{"compound": "TlBe2(BO3)F2", "space_group": "R32", "method": "r2SCAN", "r2SCAN gap without the coupling [eV]": 4.78}